Q: What does PBE give for tetragonal In₂SbAs (space group P4̄m2)?
A: The relative energy vs. the I4̄2d polymorph is 13.22 meV/atom.